Simulation summary

At the HSE06 hybrid DFT level, InGa3As2SbP (Pm, No. 6) (remark: doubtful: it includes the strain energy of another functional's geometry) shows an energy of mixing ΔE_mix (reference states: InGa3As2Sb2 and InGa3As2P2, both in space group Amm2) of 25.91 meV per atom.